DFT results

r²SCAN+rVV10 predicts that Pt3Te4 (space group P-3m1) has an E_form of -0.38 eV/atom.
r2SCAN meta-GGA predicts that SrAuIn3 (space group I4mm) has an E_form of -0.56 eV/atom.
GGA-PBE gives Y2OS2 (space group P21/c) an E_form of -2.65 eV/atom.
r2SCAN meta-GGA gives CoMnO4H (space group P21212) an E_form of -1.53 eV/atom.
r2SCAN meta-GGA predicts that GdMg3N3 (space group P63/mmc) has an E_form of -1.12 eV/atom.
r2SCAN meta-GGA gives K3Mo4O13 (space group I4/mmm) an E_form of -2.16 eV/atom.
r²SCAN+rVV10 predicts that MgAu6Sb (space group P4/mmm) has an E_form of -0.15 eV/atom.
r²SCAN+U+rVV10 gives Bi2MnFeO6 (space group Cm) an E_form of -1.57 eV/atom.
r²SCAN+rVV10 gives HgPt2I6 (space group Pc) an E_form of -0.17 eV/atom.
GGA-PBE gives CrMn6C3 (space group P63mc) an E_form of -0.06 eV/atom.
r²SCAN+rVV10 gives technetium(IV) chloride (space group Cmce) an E_form of -0.98 eV/atom.
r2SCAN meta-GGA predicts that BaHgGe (space group P63/mmc) has an E_form of -0.62 eV/atom.
r2SCAN meta-GGA gives La3FeSb6 (space group C2) an E_form of -0.89 eV/atom.
r²SCAN+U predicts that Mn2ClF3 (space group Imm2) has an E_form of -2.52 eV/atom.
r2SCAN meta-GGA gives L21 Au2MnIn an E_form of -0.25 eV/atom.
r2SCAN meta-GGA gives La2Ni3Cu14 (space group R-3m) an E_form of -0.12 eV/atom.